HSE run on RbNa₂P (Pmmn) finished: formation energy = -0.31 eV per atom
PET-MAD-S 1.6 (machine-learned potential) run on Sr₂ZnPAs (P2₁/m) finished: formation energy = -1.09 eV per atom
GGA-PBEsol run on Fe₃Co₂Pt₄Ni (Pmm2) finished: formation energy = -0.11 eV per atom
r²SCAN run on MgNb₃O₈ (Cm) finished: formation energy = -2.89 eV per atom
r²SCAN run on LaY₅As₆ (C2/m) finished: formation energy = -1.83 eV per atom
MS0 run on Ba₄SrAu (P2₁/m) (remark: doubtful: it includes the strain energy of another functional's geometry) finished: formation energy = -0.23 eV per atom
vdW-DF2 run on Ge4C (R-3m) (remark: doubtful: it includes the strain energy of another functional's geometry) finished: formation energy = 0.56 eV per atom
LDA run on MgGeSbAs (I2₁2₁2₁) finished: formation energy = -0.12 eV per atom